Crystal	Symmetry	System	Method	Result
SrWN3	C2/m	-	r2SCAN	electronic permittivity by r2SCAN 6.76
Ba2 La2 O5	Cmce	-	r2SCAN	lattice thermal conductivity in its best direction at 300 K by the Boltzmann equation in r2SCAN 1.94 W/(m K)
Bi1 O4 Sc1	Cmmm	wavelength: 580, thickness: 500, diameter: 5, bias: 0, gap: HSE06, bands: semilocal	a photodiode's simulation (drift-diffusion, with HSE06's gap and AMSET on r2SCAN's bands)	photodiode bandwidth 5.81 GHz; quantum efficiency at 580 nm 3 %; bandwidth-efficiency product 0.18 GHz; saturation current density 1814.8 A/cm²
SrCa2Zn4	Immm	(001) surface	r2SCAN	surface energy 0.52 J/m2
Li3Nb4VO12	P1	-	r2SCAN	ratio of the second-greatest to the greatest of the three principal plasma energies 0.85; share of sunlight that a flat surface absorbs 80 %; transmittance of daylight through a film 10 nm thick 81 %; plasmonic quality −ε1/ε2 at 633 nm 0.00; reflectance at 633 nm 17 %; contrast of the reflectance between polarisations at 633 nm 1 points
Ag1 O6 Ta1 W1	Ima2	-	r2SCAN+rVV10	shear modulus 53 GPa; Young's modulus 138 GPa
Co2CuGe2	Pnma	-	r2SCAN	energy of formation 0.04 eV/atom
B4 Cr1 Y1	Pbam	-	PBEsol	energy of formation -0.72 eV/atom